| Formula | Space group | Case | Theory | Remark | Result |
|---|---|---|---|---|---|
| Li6Zn3Ga2WS12 | P222 | interstitial Cu | DFT (r2SCAN) | may include the filling of a band | single-atom copper binding energy in the host -0.08 eV |
| Cd14TiSe16 | Pma2 | copper interstitial | r²SCAN+rVV10 | may include the filling of a band | single-atom copper binding energy in the host -0.18 eV |
| Mg2HfSn2Se8 | P21 | copper interstitial | r²SCAN+rVV10 | may include the filling of a band | single-atom copper binding energy in the host -0.04 eV |
| Cd14GeSe16 | Cm | copper interstitial | r²SCAN+rVV10 | may include the filling of a band | single-atom copper binding energy in the host 0.11 eV |
| In4Se5S | I-4m2 | copper interstitial | r²SCAN+rVV10 | may include the filling of a band | single-atom copper binding energy in the host -0.14 eV |
| Hg5In2Te8 | I-4m2 | copper interstitial | r²SCAN+rVV10 | may include the filling of a band | single-atom copper binding energy in the host -0.69 eV |
| V4WMo3O22 | Cc | interstitial Cu | r²SCAN+U | may include the filling of a band | single-atom copper binding energy in the host -0.04 eV |
| InN | P42/mnm | copper interstitial | DFT (r2SCAN) | may include the filling of a band | single-atom copper binding energy in the host -1.88 eV |
| MgS | P4mm | interstitial Cu | DFT (r2SCAN) | - | single-atom copper binding energy in the host 0.19 eV; relaxation volume of one Cu interstitial -14.0 Å^3; change in total magnetic moment of the cell on adding one Cu atom 1 μ_B |
| Li3In17N18 | Pm | copper interstitial | DFT (r2SCAN) | may include the filling of a band | single-atom copper binding energy in the host -0.81 eV |
| Mg2Hf3Se8 | P213 | copper interstitial | r²SCAN+rVV10 | may include the filling of a band | single-atom copper binding energy in the host -0.69 eV |
| Li2Zn5TiS8 | P-4 | interstitial Cu | DFT (r2SCAN) | with one Li atom pushed out of its site, may include the filling of a band | single-atom copper binding energy in the host 0.11 eV |